Crystal, System, Functional, Remark, Result
fcc Al symmetric tilt Σ5 (310)/[001] GB with Ti solute, one impurity atom per 1.01 nm², RPBE, the same calculation in r2SCAN missed its lab check; may depend on the cell's size, "segregation energy at the most stable site, relative to a substitutional site in bulk Al (negative = favorable segregation) -0.09 eV"
Au atom occupying an W site in amorphous W64B20N16, unweighted average over sites, RPBE on r2SCAN geometries, not checked against measurements; a learned potential made the glass, "formation energy of the substitutional atom, bulk Au and W references 1.71 eV"
uncovered β-Mo2N (001) surface, "ordered monolayer of the thiol C4H10S (R-SH → RS* + ½ H2, R = butyl)", rev-vdW-DF2, "not checked against measurements; r2SCAN+rVV10's magnetism here may be an artefact; the uncoated surface has a lower, rebuilt form; a small difference, which magnifies errors", energy change per molecule added on taking the packing density from 3.69 to 5.54 per nm² (negative if energy is released) -1.9 eV
"P42/nmc tetragonal ZrO2, Be on 3.12% of cation sites, compensating O vacancies on 1.56% of O sites", "on a (111) polar-phase template at +2% epitaxial strain, in its own energetically favored orientation, one Zr31BeO63 quasirandom configuration", r2SCAN+rVV10, "this method missed its lab check; the tetragonal cell is distorted, and is tetragonal only on average", relative energy (polar Pca2_1 film = 0) -14.5 meV per formula unit
amorphous Ga-Zn oxide (Ga:Zn = 1:2), "Zn atom (bonded to 4 O; 3.63 Å from the defect) at an O vacancy (charge +2; the missing O was bonded to 1 Ga and 2 Zn; nearest metals Zn at 2.3 Å, Zn at 2.6 Å, Ga at 2.9 Å, Zn at 3.1 Å and Zn at 3.1 Å)", LAK on r2SCAN geometries, "such values missed their lab check; a learned potential made the glass; the sign means little, as η is near 1", ⁶⁷Zn quadrupolar coupling constant C_Q -27.5 MHz
the aqueous cleavage of the Si-O bond of Si(C(CH3)3)(CH3)2-OSiH3 (a cluster model of a silylated oxide or low-k film) by HF, "3 further explicit waters, etchant at 1 mol/L, direct path with no adduct", ωB97M-V/SMD//B3LYP-D4, this method missed its lab check, "activation free energy at 25 °C (largest rise from the reactants or any earlier minimum) 118.4 kJ/mol; log10 k (Eyring, per bond, k in s⁻¹, 25 °C, 1 M etchant) -7.9; log_10 of the per-bond second-order Eyring rate constant (M⁻¹ s⁻¹) at 25 °C in the dilute limit -7.9"
antiferrodistortive strontium titanate, "Pd on the Ti site, overall spin moment 0 μB when the defect charge is 0, 1 μB when it is -1", HISS, depends on the cell's size; may include a distortion of the host itself; such values missed their lab check, free-to-bound emission linewidth at 0 K (hole capture in charge state -1) 0.55 eV
α-cristobalite SiO2(101) with a single-silanol density of 4.9 nm⁻², "band of the Si-O stretch of OH bonded to Hf and Si (mixed with the torsion of OH bonded to Si; 2 modes per cell) at the reacting site before the step Hf-O-H* + InMe3 → Hf-O-InMe2* + CH4 (earlier: HfCl4 binds at O-H and loses Cl as HCl, then H2O replaces the grafted group's Cl with OH, releasing HCl (three times)), 1.6 nm² per periodic cell", rev-vdW-DF2, not checked against measurements, per-cell infrared absorption intensity for light polarized normal to the surface 29 km/mol